Simulation summary

Within r²SCAN+rVV10 + harmonic transition-state theory on rescaled r²SCAN geometries and vibrations, P_i diffusion in tantalum carbide (TaC) in Fm-3m (ground state P on a C site with the C atom pushed out, 1 bar each of PH3 and H2, dilute limit, no compound formation) (remark: not checked against measurements; the small cell strains the interstitial, raising its energy; the small cell strains the saddle, raising its energy; reaching this path from the most stable site may cost more) is found to have a log₁₀[Φ/(atoms m⁻¹ s⁻¹)] at 100 °C of -108.8, a log₁₀[Φ/(atoms m⁻¹ s⁻¹)] at 400 °C of -50.1 and a log₁₀[Φ/(atoms m⁻¹ s⁻¹)] at 800 °C of -22.8.
Within r²SCAN + harmonic transition-state theory, C_i diffusion in vanadium disilicide (VSi2) in P6222 (fastest diffusion direction, in the (001) plane, p(CH4) = p(H2) = 1 bar, assuming a dilute solution and no compound formation) (remark: not checked against measurements; reaching this path from the most stable site may cost more) is found to have a log₁₀[Φ/(atoms m⁻¹ s⁻¹)] at 100 °C of -38.4, a log₁₀[Φ/(atoms m⁻¹ s⁻¹)] at 400 °C of -9.1 and a log₁₀[Φ/(atoms m⁻¹ s⁻¹)] at 800 °C of 4.7.
N_i diffusion in titanium diboride (TiB2) in P6/mmm (fastest diffusion direction [001], 1 bar N2, dilute limit assumed, compound formation neglected) was studied in PBEsol + harmonic transition-state theory on rescaled r²SCAN geometries and vibrations (remark: not checked against measurements; one hop wasn't confirmed by a DFT saddle, so a barrier may be higher; reaching this path from the most stable site may cost more), where its log₁₀[Φ/(atoms m⁻¹ s⁻¹)] at 100 °C equals -48.1, its log₁₀[Φ/(atoms m⁻¹ s⁻¹)] at 400 °C equals -18.9 and its log₁₀[Φ/(atoms m⁻¹ s⁻¹)] at 800 °C equals -5.1.
Within r²SCAN+rVV10 + harmonic transition-state theory on rescaled r²SCAN geometries and vibrations, Br_i diffusion in Al3Ni2 in P-3m1 (stable site: Br in place of Ni, Ni pushed out, fastest path inside the (001) plane, 1 bar partial pressure of Br2, dilute, no compound forming) (remark: not checked against measurements; the lowest interstitial has a host atom off its site, which may take a high barrier to reach; one saddle of the network is mostly a move of host atoms, with an assumed prefactor; reaching this path from the most stable site may cost more) is found to have a log₁₀[Φ/(atoms m⁻¹ s⁻¹)] at 100 °C of -39.3, a log₁₀[Φ/(atoms m⁻¹ s⁻¹)] at 400 °C of -14.0 and a log₁₀[Φ/(atoms m⁻¹ s⁻¹)] at 800 °C of -2.2.
S migration by the interstitial mechanism in AuAl2 in Fm-3m (at rest S takes a site of Au and pushes that atom out, under 1 bar each of H2S and H2, as if the solution stayed dilute and no compound formed) was studied in PBEsol + harmonic transition-state theory on rescaled r²SCAN geometries and vibrations (remark: not checked against measurements; the lowest interstitial has a host atom off its site, which may take a high barrier to reach; in the undisturbed crystal it would dissolve less, bind to vacancies more strongly and perhaps move faster), where its log₁₀[Φ/(atoms m⁻¹ s⁻¹)] at 100 °C equals -12.5, its log₁₀[Φ/(atoms m⁻¹ s⁻¹)] at 400 °C equals 2.5 and its log₁₀[Φ/(atoms m⁻¹ s⁻¹)] at 800 °C equals 9.6.
F_i diffusion in tungsten disilicide (WSi2) in I4/mmm (direction of highest diffusivity, in the (001) plane, exposed to F2 at 1 bar, treated as a dilute solid solution with no compound precipitation) was studied in r²SCAN+rVV10 + harmonic transition-state theory on rescaled r²SCAN geometries and vibrations (remark: not checked against measurements), where its log₁₀[Φ/(atoms m⁻¹ s⁻¹)] at 100 °C equals -25.8, its log₁₀[Φ/(atoms m⁻¹ s⁻¹)] at 400 °C equals -6.3 and its log₁₀[Φ/(atoms m⁻¹ s⁻¹)] at 800 °C equals 2.9.
Within r²SCAN + harmonic transition-state theory, I_i diffusion in aluminum (Al) in Fm-3m (ground state I on an Al site with the Al atom pushed out, 1 bar each of HI and H2, dilute limit, no compound formation) (remark: not checked against measurements; the small cell strains the interstitial, raising its energy; the small cell strains the saddle, raising its energy; one saddle of the network is mostly a move of host atoms, with an assumed prefactor; a lower path may have been missed; reaching this path from the most stable site may cost more) is found to have a log₁₀[Φ/(atoms m⁻¹ s⁻¹)] at 100 °C of -85.7, a log₁₀[Φ/(atoms m⁻¹ s⁻¹)] at 400 °C of -39.9 and a log₁₀[Φ/(atoms m⁻¹ s⁻¹)] at 800 °C of -18.7.
Within r²SCAN + harmonic transition-state theory, C_i diffusion in Ta4N3 in I4/mmm (kick-out of N by C, fastest direction within the (001) plane, 1 bar each of CH4 and H2, dilute limit, no compound formation) (remark: not checked against measurements; a lower path may have been missed) is found to have a log₁₀[Φ/(atoms m⁻¹ s⁻¹)] at 100 °C of -36.9.
Within PBEsol + harmonic transition-state theory on rescaled r²SCAN geometries and vibrations, C_i diffusion in AlTi2N in P63/mmc (ground state C_N with the N atom pushed out, fast direction lying in (001), p(CH4) = p(H2) = 1 bar, infinite dilution, compound formation suppressed) (remark: not checked against measurements; the lowest interstitial has a host atom off its site, which may take a high barrier to reach; in the undisturbed crystal it would dissolve less, bind to vacancies more strongly and perhaps move faster; reaching this path from the most stable site may cost more) is found to have a log₁₀[Φ/(atoms m⁻¹ s⁻¹)] at 100 °C of -17.5 and a log₁₀[Φ/(atoms m⁻¹ s⁻¹)] at 400 °C of 2.6.
Within PBEsol + harmonic transition-state theory on rescaled r²SCAN geometries and vibrations, I_i diffusion in titanium disilicide (TiSi2) in Fddd (HI and H2 both at 1 bar, dilute solution assumed and compound formation excluded, fastest-direction component, along [001] with a the short axis and c the long axis, host Si pushed off its site and replaced by I in the equilibrium geometry) (remark: not checked against measurements; the small cell strains the interstitial, raising its energy; the small cell strains the saddle, raising its energy; one saddle of the network is mostly a move of host atoms, with an assumed prefactor; one hop wasn't confirmed by a DFT saddle, so a barrier may be higher) is found to have a log₁₀[Φ/(atoms m⁻¹ s⁻¹)] at 100 °C of -84.9, a log₁₀[Φ/(atoms m⁻¹ s⁻¹)] at 400 °C of -39.5 and a log₁₀[Φ/(atoms m⁻¹ s⁻¹)] at 800 °C of -18.4.
O_i diffusion in niobium disilicide (NbSi2) in P6222 (direction of highest diffusivity, in the (001) plane, exposed to O2 at 1 bar, treated as a dilute solid solution with no compound precipitation) was studied in PBEsol + harmonic transition-state theory on rescaled r²SCAN geometries and vibrations (remark: not checked against measurements; reaching this path from the most stable site may cost more; beyond the dilute limit, so only a formal value), where its log₁₀[Φ/(atoms m⁻¹ s⁻¹)] at 100 °C equals 15.6.
Within r²SCAN + harmonic transition-state theory, S_i diffusion in tantalum disilicide (TaSi2) in P6222 (kick-out configuration with S in place of Si at the energy minimum, transport along the fastest axis [001], H2S/H2 atmosphere with 1 bar of each gas, hypothetical dilute solution with no compound forming) (remark: not checked against measurements; one saddle of the network is mostly a move of host atoms, with an assumed prefactor; reaching this path from the most stable site may cost more) is found to have a log₁₀[Φ/(atoms m⁻¹ s⁻¹)] at 100 °C of -63.9, a log₁₀[Φ/(atoms m⁻¹ s⁻¹)] at 400 °C of -26.8 and a log₁₀[Φ/(atoms m⁻¹ s⁻¹)] at 800 °C of -9.5.